Calculated properties

1. La2MgMoO6 (P-1): r²SCAN+U net magnetization 0.00 μB/atom
2. Bi2Sn3Se6 (R-3m): r²SCAN+rVV10 ΔH_f -0.44 eV per atom
3. LaIrIn2 (Cmcm): PBEsol ΔH_f -0.58 eV per atom
4. Mg2TeS (R3m): r²SCAN+rVV10 bulk modulus K 47 GPa
5. MgS (F-43m), temperature: 300: Boltzmann equation in PET-MAD, on a structure that the potential relaxed and DFT didn't directionally averaged lattice contribution to the thermal conductivity at room temperature (MLFF + BTE) 47.39 W m-1 K-1, largest eigenvalue of the κ_l tensor at room temperature (MLIP + BTE) 47.39 W m-1 K-1, min. principal κ_L (300 K, BTE, MLIP) 47.39 W m-1 K-1, ratio of κ_L along the most conductive direction to that along the least conductive at room temperature (Boltzmann transport, ML interatomic potential) 1.00, isotropic average of κ_l at room temperature in the absence of isotopic disorder (MLFF-based Boltzmann transport calculation) 50.36 W m-1 K-1, average phonon linewidth-to-frequency ratio at room temperature from the Boltzmann transport equation with a machine-learned interatomic potential 0.60 %
6. Zr2InC MAX phase: r2SCAN electrical resistivity due to phonon scattering at room temperature along the least resistive direction 11.04 micro-ohm cm
7. TlTaSe3 (Pnma): HSE06 calculated minimum direct band gap 0.65 eV
8. ullmannite-type IrSbSe (P213): r²SCAN+rVV10 calculated energy gap 1.49 eV
9. Ag2GeO3 (P212121): r2SCAN lattice thermal conductivity κ_a at room temperature from r2SCAN BTE calculations 1.59 W m-1 K-1, lattice thermal conductivity along the b axis at room temperature (BTE, r2SCAN) 1.15 W m-1 K-1, lattice thermal conductivity along the c axis at room temperature (BTE, r2SCAN) 1.38 W m-1 K-1, cutoff MFP giving half of the total lattice thermal conductivity at room temperature by the BTE with the r2SCAN meta-GGA 11.0 nm, Tr(κ_L)/3 of the isotopically pure material at room temperature (BTE, r2SCAN functional) 1.38 W m-1 K-1, four-phonon scattering rate of heat-carrying phonons normalized to their total rate at room temperature (Boltzmann equation, r2SCAN functional) 11.5 %
10. MgCdTeSe (R3m): DD-RSH-CAM with spin-orbit coupling calculated energy gap 2.05 eV
11. perovskite CaTcO3: r2SCAN bulk modulus K 190 GPa
12. Ca4Cu3Ga (Pmm2): PBEsol crystallographic density D_x 3.71 g/cm3, energy above the lowest-energy combination of other phases 28 meV per atom, density of states at the Fermi level 0.66 per eV per atom
13. Rb2SnO2 (P212121): HSE06 calculated minimum direct band gap 3.08 eV, calculated electronic band gap E_g with SOC included 3.07 eV
14. Sr3VO6 (Cmc21): r2SCAN bulk modulus K 63 GPa
15. CdO (Pm-3m): PBE0 calculated minimum direct band gap 1.46 eV, crystallographic density D_x 8.88 g/cm3, energy above the lowest-energy combination of other phases 459 meV per atom; vs measured: CdO (cubic, Fm-3m): density 8150 kg/m³ (298 K); CdO (rock salt, Fm-3m): smallest direct gap 2.3 eV
16. LiBO2 (I-42d): r²SCAN+rVV10 lattice thermal conductivity κ_a at room temperature from r2SCAN BTE calculations 36.10 W m-1 K-1, lattice thermal conductivity along the b axis at room temperature (BTE, r2SCAN) 36.10 W m-1 K-1, lattice thermal conductivity along the c axis at room temperature (BTE, r2SCAN) 39.54 W m-1 K-1, cutoff MFP giving half of the total lattice thermal conductivity at room temperature by the BTE with the r2SCAN meta-GGA 74.8 nm, Tr(κ_L)/3 of the isotopically pure material at room temperature (BTE, r2SCAN functional) 38.53 W m-1 K-1, four-phonon scattering rate of heat-carrying phonons normalized to their total rate at room temperature (Boltzmann equation, r2SCAN functional) 4.0 %